Computed values

- Ba2Sr2Ca3 (space group R-3m), La substituting for Ca (next to 3 Ba, 1 Ca and 4 Sr), 1 in 12: r²SCAN+D3(BJ)-ATM substitution energy E_sub 0.47 eV
- intermetallic YMn6Ga2Sn4 (space group P6/mmm, #191), point defect Cd_Sn (8-fold site), 1 in every 12 substituted: SCAN+rVV10 (remark: doubtful: it includes the strain energy of another functional's geometry) substitution energy E_sub 0.91 eV
- Ti3AgCu4 (space group Pmm2), Au substituting for Ag, 1 in 4: optB88-vdW (remark: doubtful: it includes the strain energy of another functional's geometry) substitution energy E_sub -0.73 eV
- intermetallic Y5Ga2Sn (space group Fmmm, #69), point defect Sb_Sn, 1 in every 4 substituted: HSE06 substitution energy E_sub -0.53 eV
- Ca2TiPt3Si4 (space group C222), Co substituting for Pt (4-fold site), 1 in 9: HSE06 substitution energy E_sub 2.83 eV
- Mg2Si2P3As (space group C2, #5), point defect Bi_As, 1 in every 8 substituted: r²SCAN substitution energy E_sub 1.54 eV
- chalcopyrite ZnSiP2, point defect Sb_Zn, 1 in every 10 substituted: r²SCAN+rVV10 (remark: doubtful: it includes the strain energy of another functional's geometry) substitution energy E_sub 3.91 eV
- γ′-Ni3Al, point defect Au_Al, 1 in every 8 substituted: HSE06 (remark: doubtful) substitution energy E_sub 2.81 eV
- intermetallic Sc4RhPd2In (space group R-3m, #166), point defect Au_Pd, 1 in every 8 substituted: TM (remark: doubtful: it includes the strain energy of another functional's geometry) substitution energy E_sub 0.19 eV
- Cu2CdSnTe4 (copper cadmium tin telluride) (space group I-42m, #121), point defect Ag_Cu, 1 in every 8 substituted: r²SCAN+D3(BJ) (remark: doubtful: it includes the strain energy of another functional's geometry) substitution energy E_sub 0.09 eV
- Sc2WBiO8 (scandium tungsten bismuth oxide) (space group Cmmm, #65), point defect S_O (next to 2 Sc and 1 W), 1 in every 16 substituted: mBEEF (remark: doubtful: it includes the strain energy of another functional's geometry) substitution energy E_sub 4.23 eV
- ScPt6In (space group P4/mmm), Ge substituting for In, 1 in 4: MS-PBEl (remark: doubtful: it includes the strain energy of another functional's geometry) substitution energy E_sub 0.41 eV